Zr3Ti3CN2 in P31m, 1 + 1 superlattice by PBEsol => mass per unit volume 5.897 g cm⁻³, average nearest-neighbour interatomic distance 2.148 angstrom, lattice parameter a 5.427 angstrom, cell parameter along the c axis 5.049 angstrom, average distance d_avg from Zr to the 3 nearest atoms 2.254 angstrom, average distance d_avg from Ti to the 3 nearest atoms 2.101 angstrom
ordered Ba0.5Sr0.5O in P-6m2, hexagonal, (3+3) SL by HSE06 => mass per unit volume 5.730 g cm⁻³, average nearest-neighbour interatomic distance 2.646 angstrom, lattice parameter a 3.661 angstrom, cell parameter along the c axis 19.25 angstrom, average distance d_avg from Ba to the 6 nearest atoms 2.695 angstrom, average distance d_avg from Sr to the 6 nearest atoms 2.613 angstrom
MoWIrPt5 intermetallic in Cm, monoclinic, (2+2) SL by r2SCAN => mass per unit volume 19.79 g cm⁻³, average nearest-neighbour interatomic distance 2.702 angstrom, lattice parameter a 9.613 angstrom, unit-cell parameter b 5.499 angstrom, cell parameter along the c axis 9.189 angstrom, lattice parameter β (conventional cell) 90.01 degrees
Y3Ru2Cd intermetallic in P4/mmm, tetragonal by r2SCAN => mass per unit volume 7.397 g cm⁻³, average nearest-neighbour interatomic distance 2.981 angstrom, lattice parameter a 3.442 angstrom, cell parameter along the c axis 11.02 angstrom, average distance d_avg from Cd to the 14 nearest atoms 3.390 angstrom
AuAlZn intermetallic in P4/nmm, tetragonal, (3+3) SL by r2SCAN => mass per unit volume 8.834 g cm⁻³, average nearest-neighbour interatomic distance 2.597 angstrom, lattice parameter a 4.187 angstrom, cell parameter along the c axis 18.61 angstrom, average distance d_avg from Al to the 4 nearest atoms 2.584 angstrom, average distance d_avg from Zn to the 4 nearest atoms 2.627 angstrom
NbMo2Al intermetallic in P4/mmm, tetragonal by r2SCAN => mass per unit volume 8.115 g cm⁻³, average nearest-neighbour interatomic distance 2.753 angstrom, lattice parameter a 4.339 angstrom, cell parameter along the c axis 3.389 angstrom, average distance d_avg from Mo to the 14 nearest atoms 2.934 angstrom
MnFe intermetallic in Cmcm, orthorhombic by r2SCAN => mass per unit volume 9.016 g cm⁻³, average nearest-neighbour interatomic distance 2.324 angstrom, lattice parameter a 2.437 angstrom, unit-cell parameter b 17.43 angstrom, cell parameter along the c axis 3.844 angstrom, average distance d_avg from Fe to the 11 nearest atoms 2.409 angstrom
Pt10CdIn intermetallic in Cmmm, orthorhombic, (2+2) SL by r2SCAN => mass per unit volume 18.97 g cm⁻³, average nearest-neighbour interatomic distance 2.789 angstrom, lattice parameter a 4.017 angstrom, unit-cell parameter b 12.04 angstrom, cell parameter along the c axis 15.77 angstrom, average distance d_avg from In to the 12 nearest atoms 2.827 angstrom
cobalt nickel silicide (CoNiSi2) in Pmm2, orthorhombic, (1+1) SL by PBEsol => mass per unit volume 6.513 g cm⁻³, average nearest-neighbour interatomic distance 2.336 angstrom, lattice parameter a 2.850 angstrom, unit-cell parameter b 3.306 angstrom, cell parameter along the c axis 4.703 angstrom, average distance d_avg from Ni to the 10 nearest atoms 2.471 angstrom
ordered V3Al0.5Ga0.5 in Pm-3, cubic, (1+1) SL by PBEsol => mass per unit volume 6.229 g cm⁻³, average nearest-neighbour interatomic distance 2.437 angstrom, lattice parameter a 4.751 angstrom, average distance d_avg from Al to the 12 nearest atoms 2.653 angstrom, average distance d_avg from Ga to the 12 nearest atoms 2.659 angstrom
SnTeSe in P-3m1, trigonal, (2+2) SL by rev-vdW-DF2 => mass per unit volume 6.450 g cm⁻³, average nearest-neighbour interatomic distance 2.909 angstrom, lattice parameter a 4.156 angstrom, cell parameter along the c axis 11.20 angstrom, average distance d_avg from Se to the 3 nearest atoms 2.849 angstrom, average distance d_avg from Te to the 3 nearest atoms 3.029 angstrom
Ni6SnSb in P-3m1, 2 + 2 superlattice by r2SCAN => mass per unit volume 9.793 g cm⁻³, average nearest-neighbour interatomic distance 2.552 angstrom, lattice parameter a 5.239 angstrom, cell parameter along the c axis 8.455 angstrom, average distance d_avg from Sn to the 12 nearest atoms 2.628 angstrom, average distance d_avg from Sb to the 12 nearest atoms 2.621 angstrom
Sr4CaCdN2Bi2 in P4/mmm, tetragonal, (2+2) SL by r2SCAN => mass per unit volume 5.998 g cm⁻³, average nearest-neighbour interatomic distance 2.692 angstrom, lattice parameter a 5.289 angstrom, cell parameter along the c axis 18.79 angstrom, average distance d_avg from Ca to the 2 nearest atoms 2.424 angstrom, average distance d_avg from Cd to the 2 nearest atoms 2.272 angstrom
Zr3Hf3Ge2N in P31m, trigonal, (1+1) SL by r2SCAN => mass per unit volume 8.905 g cm⁻³, average nearest-neighbour interatomic distance 2.400 angstrom, lattice parameter a 6.204 angstrom, cell parameter along the c axis 5.417 angstrom, average distance d_avg from Zr to the 3 nearest atoms 2.549 angstrom, average distance d_avg from Hf to the 3 nearest atoms 2.511 angstrom
MnCo2 in Fd-3m by r2SCAN => mass per unit volume 7.822 g cm⁻³, average nearest-neighbour interatomic distance 2.485 angstrom, lattice parameter a 6.645 angstrom, average distance d_avg from Mn to the 16 nearest atoms 2.786 angstrom
scandium tantalum nitride (ScTaN2) in R3m, rhombohedral by r2SCAN => mass per unit volume 9.678 g cm⁻³, average nearest-neighbour interatomic distance 2.188 angstrom, lattice parameter a 3.047 angstrom, cell parameter along the c axis 16.26 angstrom, average distance d_avg from Ta to the 6 nearest atoms 2.215 angstrom